Calculated properties

[r²SCAN] CsBiMoO5 in P2/c: elastic shear modulus = 9 GPa, E = 22 GPa
[r²SCAN] tantalum arsenide in P-6m2: elastic shear modulus = 114 GPa, E = 283 GPa
[r2SCAN+rVV10] K2Ca4AuSnSb2 in I4/mmm: elastic shear modulus = 14 GPa, E = 36 GPa
[r²SCAN] In4Se5S in I-4m2: elastic shear modulus = 15 GPa, E = 41 GPa
[r2SCAN+U] K2CoCr4O14·2H2O in P-1: elastic shear modulus = 12 GPa, E = 30 GPa
[r²SCAN] Hf2N2Te in P42/nmc: elastic shear modulus = 48 GPa, E = 128 GPa
[r²SCAN] Li2LaGdNb20O32 in P1: elastic shear modulus = 61 GPa, E = 159 GPa
[r²SCAN] FeCoNiGa in F-43m: elastic shear modulus = 80 GPa, E = 210 GPa
[r2SCAN+rVV10] LiCuSiS3 in P42/mnm: elastic shear modulus = 10 GPa, E = 29 GPa
[r²SCAN] Zr2AgH3 in P4/mmm: elastic shear modulus = 26 GPa, E = 74 GPa
[r²SCAN] CsTi5O8 in Pm: elastic shear modulus = 38 GPa, E = 103 GPa
[r²SCAN] LiSr2AlSb2Se in P2/m: elastic shear modulus = 28 GPa, E = 69 GPa
[r²SCAN] ReOsSi2P in Pbcn: elastic shear modulus = 131 GPa, E = 333 GPa
[r²SCAN] Ca2Nb2O7 in Fd-3m: elastic shear modulus = 101 GPa, E = 248 GPa
[r²SCAN] Mg3RuO4 in I-43m: elastic shear modulus = 107 GPa, E = 269 GPa
[r²SCAN] Co2Ru2GaAl3 in P4/nmm: elastic shear modulus = 122 GPa, E = 307 GPa